Computed values

Crystal; Space group; Case; Method; Remark; Result
In2TeSe; R-3m; -; r2SCAN meta-GGA; -; atomic volume 27.7 Å^3/atom
VRh5; Cmmm; (010)-oriented surface, 22.5 Å film; r2SCAN meta-GGA; -; surface energy per unit area 2.33 J/m^2
BaIrPdO6; P312; (11-20)-oriented surface, 7.8 Å film; HSE12s; doubtful: the run may have ended in a false, metastable or unconverged electronic or spin state; computed bandgap energy 1.14 eV
B8 AlAs; -; aluminum-site copper, 5.56% Cu; MN12-SX; -; average DOS within approximately ±0.4 eV of the Fermi level 0.198 states/eV per atom
Sr2MgRh4Ge3; C222; -; DFT-LDA; -; average DOS within approximately ±0.4 eV of the Fermi level 0.441 states/eV per atom
Sr3Sn2GeF18; R32; -; LAK; doubtful: it includes the strain energy of another functional's geometry; ΔEf -3.39 eV per atom
Au5Zn2; C2/c; (100)-oriented surface, 12.7 Å film; r2SCAN+SOC; -; electron work function 4.74 eV
LuPb2SbO6; C2/m; neutral O interstitial, 30-atom cell, from the pure elements; r2SCAN+rVV10; doubtful: it includes the strain energy of another functional's geometry; formation enthalpy 2.69 eV
LiLa2SbO6; P21/c; neutral interstitial hydrogen, 40-atom cell, from the pure elements; WC; doubtful: it includes the strain energy of another functional's geometry; formation enthalpy 1.49 eV
ordered Ga0.7Al0.3; P-1; -; HSE06 hybrid DFT; -; average DOS within approximately ±0.4 eV of the Fermi level 0.334 states/eV per atom
RhZn2Ga; P63/mmc; (0001)-oriented surface, 15.8 Å film; DFT-LDA; -; electron work function 4.48 eV
Zr4Co; Ibam; (110)-oriented surface, 10.9 Å film; GAM; -; average DOS within approximately ±0.2 eV of the Fermi level 1.189 states/eV per atom
La2IrAu3Ga4; P-4m2; neutral gold monovacancy (5-fold site), 30-atom cell, from the pure elements; PET-OMat-S (machine-learned potential); -; formation enthalpy 1.48 eV
AgPS; Pnma; -; HSE06 hybrid DFT; -; "computed maximum gap around the Fermi energy 0.951 eV; computed electronic gap between occupied and empty levels 0.951 eV"
BaPd2Sb2; -; (100) film, about 7 Å thick, with Cu for the outermost Pd; HSEsol; -; computed bandgap energy 0.00 eV
HgAl2SnO6; R-3; -; SCAN+rVV10; -; harmonic mean of the directional hole effective masses 2.272 m_e
WPd7; I4/mmm; palladium-site gold (next to 8 Pd and 4 W), 1 in 28; HSE06 hybrid DFT; -; average DOS within approximately ±0.4 eV of the Fermi level 0.571 states/eV per atom
CaIn2Ir4Sn4; -; (001) film, about 14 Å thick (on the ordered crystal's own axes), with Si for the outermost Sn; DFT (PBEsol); -; "average nearest-neighbour interatomic distance 2.572 angstrom; vertical height h between the lowest and highest atoms 12.88 angstrom; distance from a substituent to the closest unsubstituted atom of the slab 2.365 angstrom"
CuCrO2; C2/m; neutral H interstitial, 32-atom cell; HSE06 hybrid DFT; -; "computed electronic gap between occupied and empty levels 1.409 eV; net spin magnetic moment per cell 1 μ_B; maximum local spin moment 2.853 μ_B"
RhPd; P-3m1; (0001)-oriented surface, 8.9 Å film; HSE06 hybrid DFT; doubtful: it includes the strain energy of another functional's geometry; surface energy per unit area 1.09 J/m^2
TaTi7Si7Ge; Pm; neutral Si vacancy (site 1 of 7), 32-atom cell, from the pure elements; r2SCAN meta-GGA; doubtful: it includes the strain energy of another functional's geometry; formation enthalpy 1.78 eV
ordered Sc2Cd0.5Zn0.5O4; F-43m; neutral scandium monovacancy, 28-atom cell; DFT (PBEsol); -; "net spin magnetic moment per cell 2.985 μ_B; maximum local spin moment 0.454 μ_B"
HfZrMoZn; F-43m; -; DFT (PBEsol); without LO-TO splitting; maximum zone-center phonon frequency (no LO-TO splitting) 195 cm-1
Cs2MoOBr5; I4mm; (100)-oriented surface, 11.2 Å film; r2SCAN meta-GGA; -; surface energy per unit area 0.11 J/m^2